{"formula": "amorphous In-Ga-Zn oxide (In:Ga:Zn = 2:1:1)", "case": "O atom (bonded to 3 In and 1 Zn; 3.26 Å from the defect) at an O vacancy holding one H (charge +1; as H on metal; the missing O was bonded to 3 In and 1 Zn; nearest metals Zn at 1.9 Å, In at 2.2 Å, In at 2.4 Å, In at 2.6 Å and In at 3.5 Å)", "xc": "r²SCAN", "remark": "such values missed their lab check; a learned potential made the glass", "¹⁷O quadrupole coupling constant (C_Q) [MHz]": -3.20, "η_Q": 0.80}
{"formula": "bare Mo(110)", "case": "bis(cyclopentadienyl)dihydridomolybdenum adsorbed on a full inhibitor layer of (dimethylamino)trimethylsilane (bound by SiMe3(NMe2) → SiC5H14N* + ½ H2; 2.0 per nm²), 1.54 nm² cell", "xc": "optB88-vdW//r2SCAN+rVV10", "remark": "not checked against measurements; it binds more strongly between the inhibitors", "molecular adsorption energy (negative if bound) [eV]": -0.77}
{"formula": "gas-phase reaction Ti(CH2tBu)(NMe2)3 → Ti(NMe2)3 + CH2tBu", "xc": "PBE0-D3(BJ)", "bond dissociation enthalpy at 298 K [kJ mol⁻¹]": 245.1, "ΔrS(298 K, 1 bar) [J/(mol K)]": 207}
{"formula": "Mo substituting for Si at the coincidence interface of tetragonal MoSi2(110) with N-terminated TiN(111)", "case": "one antisite atom per 0.71 nm², matched at 4:9 surface cells, rotated by 0.1°, TiN strained by 0.9% and 0.6%", "xc": "r²SCAN", "remark": "not checked against measurements; an idealized interface, with no sites tried inside the TiN; the fracture surfaces are metastable", "fracture-surface segregation energy of an antisite atom in MoSi₂, from a bulk substitutional site to the MoSi₂ fracture surface, negative if bound [eV]": -3.51}
{"formula": "gas-phase dissociative ionization e⁻ + Sn(tBu)(NMe2)3 → Sn(tBu)(NMe2)2⁺ + NMe2 + 2 e⁻", "xc": "B2GP-PLYP-D3(BJ)//ωB97X-D3(BJ)", "remark": "not checked against measurements", "thermochemical threshold at 0 K [eV]": 8.34}
{"formula": "Cl₂ on the fully Si–H terminated Si(111) surface", "case": "associative (non-dissociative) adsorption at 0.87 nm⁻²", "xc": "HSE06-D3//r2SCAN+rVV10", "remark": "not checked against measurements; at best metastable, as a reacted form is lower in r2SCAN+rVV10", "E_ads (negative for stable adsorption) [eV]": -0.24}
{"formula": "the gas-phase dissociation Al(EtCp)Me⁺ → AlMe⁺ + EtCp", "xc": "ωB97M-V//ωB97X-D3(BJ)", "remark": "not checked against measurements", "energy of dissociation at 0 K [eV]": 4.83}
{"formula": "GaEt3 adsorbed on bare bixbyite In2O3(111)", "case": "coverage 0.56 per nm², intact", "xc": "r2SCAN+rVV10", "shortest Ga_ads–O_surf bond distance [Å]": 2.01, "largest change in Ga–C bond distance upon adsorption [Å]": 0.103, "largest change in C–H bond distance upon adsorption [Å]": 0.013}
{"formula": "a-Al₂O₃ slab with 7.2 surface OH per nm²", "case": "Mo(C6H6)2 adsorbed, in-plane cell area 1.11 nm², pressure of the gas 10 Pa", "xc": "transition-state theory on HSE06-D3(BJ)//r2SCAN+rVV10", "remark": "not checked against measurements; a structure isn't fully relaxed; one patch of a glass that a learned potential made; the slab has a lower form", "common logarithm of the fraction of sites occupied by the intact molecule at equilibrium at 250 °C, disregarding reactions": -3.5}
{"formula": "second TS along the Si-N cleavage path for the reaction of HF with the silicon nitride model cluster Si(NH₂)₂F-NHSiH₃ (solvent: water)", "case": "2 further explicit waters, etchant at 1 mol/L, associative path; at this point: Si-O forms and 2 H transfers", "xc": "ωB97M-V/SMD//B3LYP-D4", "Si-N WBO (bond to leaving group)": 0.67, "IAO partial charge of the central Si [e]": 1.84, "leaving-nitrogen IAO charge [e]": -1.20, "Wiberg bond index of the forming Si–O bond": 0.33}
{"formula": "periclase (magnesium oxide)", "case": "C_{O}, charge +3, spin 1/2, about Cs symmetry, nucleus: O with 1 C at 1.43 Å and 5 Mg at 2.11 to 2.41 Å, 1.43 Å from the atom with the most spin, mean of 2 alike", "xc": "HSE06", "remark": "this charge is never the stable one", "¹⁷O hyperfine coupling (A_xx + A_yy + A_zz)/3 [MHz]": -14.7, "b(¹⁷O) in A∥ = a + 2b [MHz]": -18.1, "quadrupolar coupling constant χ of oxygen-17 [MHz]": -8.28, "quadrupolar asymmetry parameter η_Q": 0.33, "∫(ρ↑ − ρ↓) dV over the atom's Voronoi cell [electrons]": 0.099, "N_s↑ − N_s↓ in the atom's PAW sphere [electrons]": 0.002}
{"formula": "atomic I adsorbed on Ni/Si-terminated NiSi(111)", "xc": "rev-vdW-DF2", "remark": "this method missed its lab check on binding energies", "harmonic free energy of adsorption at 10 Pa and 200 °C [eV]": -1.81, "harmonic free energy of adsorption at 10 Pa and 300 °C [eV]": -1.61, "harmonic free energy of adsorption at 10 Pa and 400 °C [eV]": -1.40}
{"formula": "an isolated pair of neutral S and Ga atoms", "case": "lowest electronic state found, head-on collision, by centre-of-mass energy", "xc": "scalar-relativistic Hartree-Fock", "remark": "not checked against measurements", "minimum internuclear distance at a collision energy of 1000 eV [Å]": 0.4958, "minimum internuclear distance at a collision energy of 3000 eV [Å]": 0.3285}
{"formula": "amorphous In-Ga-Zn oxide (In:Ga:Zn = 2:1:2)", "case": "Zn atom (bonded to 4 O; 3.86 Å from the defect) at an O vacancy holding one H (charge -1; as H on metal; the missing O was bonded to 3 In and 1 Ga; nearest metals Ga at 1.6 Å, In at 2.2 Å, In at 2.4 Å, In at 2.5 Å and Ga at 3.4 Å)", "xc": "LAK on r2SCAN geometries", "remark": "such values missed their lab check; a learned potential made the glass; the structure isn't a minimum in HSE06; it may ionize in a larger cell; metals trap two of the electrons, and in HSE06 such forms are almost never as stable as charge +1", "⁶⁷Zn quadrupolar coupling constant C_Q [MHz]": -32.0}
{"formula": "4H-silicon carbide", "case": "F_{C}, lattice site of multiplicity 2 and Wyckoff letter b, bonded to 4 Si, bond lengths averaging 1.88 Å", "xc": "r²SCAN", "closest fluorine–silicon distance, charge state -1 [Å]": 1.66, "off-center displacement of F (charge state -1) [Å]": 0.89}
{"formula": "H-terminated Ge(001)-(2×1) except at the reaction site", "case": "reaction H2O(g) → OH* + H* (dissociative adsorption) at the two atoms of one dimer (bare Ge and bare Ge), lateral cell area of 2.56 nm²", "xc": "r2SCAN+rVV10", "new O-Ge bond length in the product [Å]": 1.80, "new H-Ge bond length in the product [Å]": 1.54}
{"formula": "Nb₂N (diniobium nitride)", "sg": "P3̄1m", "case": "vacancy-assisted Cu migration, Nb sublattice, paired with V_Nb, rich limits at the elemental references or the onset of spontaneous vacancy formation, other compounds not considered", "xc": "RPBE on r2SCAN geometries", "remark": "the same calculation in r2SCAN missed its lab check; diffusion in real samples may be far faster", "Nb-rich activation energy for diffusion via equilibrium vacancies [eV]": 5.20, "N-rich activation energy for diffusion via equilibrium vacancies [eV]": 3.98}
{"formula": "α-AlF3(01-12) with one added AlF3 unit", "case": "reaction AlBr* + F* + SiBr4(g) → AlBr2* + SiFBr3(g) at the added Al atom (originally bonded to 5 F), 1.92 nm² cell", "xc": "HSE06-D3(BJ)//r2SCAN+rVV10", "remark": "not checked against measurements; a state may be metastable", "energy change on ligand uptake [eV]": -0.07}
{"formula": "gas-phase reaction Si(CH3)3(NHSi(CH3)3) + cyclo[OSiH2OSiH2OSiH2] → Si(CH3)3(NHSiH2OSiH2OSiH2OSi(CH3)3)", "case": "second reactant: a molecular model of a siloxane ring of three Si; surface modeled: silica", "xc": "ωB97X-D3(BJ)", "reaction entropy ΔS_r (298 K, 1 bar) [J/(mol K)]": -158.3, "ΔZPE_rxn [kJ mol⁻¹]": 4.2}
{"formula": "Nb(110) + 3.3 Br nm⁻² (terrace)", "case": "etch step *NbBr + *Br → NbBr2(g) (the Nb is an adatom, and takes Br from the terrace), A = 1.23 nm² per surface cell", "xc": "r2SCAN+rVV10", "ΔZPE of the barrier [eV]": 0.00}
{"formula": "wurtzite cadmium sulphide", "sg": "P6₃mc", "case": "Ruᵢ", "xc": "DD-RSH-CAM", "remark": "a lower state may be missing; less sure for a partly filled d or f shell; this method missed its lab check", "charge-state transition level (+3/+2) referenced to the VBM [eV]": 0.34, "charge-state transition level (+3/+2) under the CBM [eV]": 2.47, "charge-state transition level (+2/+1) referenced to the VBM [eV]": 1.22, "charge-state transition level (+2/+1) under the CBM [eV]": 1.59, "charge-state transition level (+1/0) referenced to the VBM [eV]": 2.75, "charge-state transition level (+1/0) under the CBM [eV]": 0.06}
{"formula": "a-HfO₂ slab with 6.7 surface OH per nm²", "case": "reaction O-H* + Hf(NEtMe)4 → O-Hf(NEtMe)3* + HNEtMe (Hf(NEtMe)4 = tetrakis(ethylmethylamido)hafnium) at a full inhibitor layer of bis(dimethylamino)dimethylsilane (bound by SiMe2(NMe2)2 + H* → SiC4H12N* + C2H7N; 1.7 per nm²), in-plane cell area 1.19 nm², pressure of the gas 10 Pa", "xc": "transition-state theory on r2SCAN+rVV10", "remark": "not checked against measurements; a surface atom is drawn up, over an unknown barrier; one patch of a glass that a learned potential made; with estimated vibrations", "E_a for desorption of the gaseous product (Arrhenius, 250 °C) [eV]": 0.43, "log10 A (s⁻¹) for desorption of the gaseous product at 250 °C": 14.9, "decadic logarithm of the rate constant for release of the gaseous product from the surface in s⁻¹ at 250 °C": 10.8}
{"formula": "H₃O⁺-promoted acid hydrolysis of the Si–N bond at the Si(OH)₂-NH unit of the silicon nitride model ring Si(OH)₂NH(SiH₂NH)₂ in water", "case": "associative attack at 1 molar etchant, with 3 more water molecules included explicitly", "xc": "PBE0-D3(BJ)/SMD//B3LYP-D4", "remark": "this method missed its lab check", "ΔG of the reactant complex vs. separated reactants (25 °C) [kJ mol⁻¹]": 13.3, "ΔG of TS1 for Si-O bond formation at 25 °C with respect to the separate reactants [kJ mol⁻¹]": 37.3, "G_rel of the 1st intermediate (adduct, T = 25 °C, referenced to separated reactants) [kJ mol⁻¹]": 25.6, "G(INT2, adduct) − G(separated reactants) at 25 °C [kJ mol⁻¹]": 40.0, "relative free energy of the product complex (PC) at 25 °C, with the sum of the isolated reactants set to zero [kJ mol⁻¹]": -48.7}
{"formula": "a-In-Ga-O (cation ratio In:Ga = 1:2)", "case": "Ga atom (neighbours O at 1.81, 1.84, 1.93 and 2.15 Å; H at 1.72 Å; nearest metal Ga at 2.80 Å; 1.72 Å from the defect) at an O vacancy holding two H (charge +2; as one H on metal and a hydroxyl; the missing O was bonded to 4 Ga; nearest metals Ga at 1.8 Å, Ga at 2.0 Å, Ga at 2.2 Å, Ga at 2.2 Å and Ga at 3.3 Å)", "xc": "HSE06 ΔSCF on r2SCAN geometries", "remark": "not checked against measurements; a learned potential made the glass; without the cell's charged background, about 0.2 eV higher per unit of positive charge", "Ga 2p XPS binding energy shift vs. the mean over Ga atoms in the defect-free film [eV]": 0.04}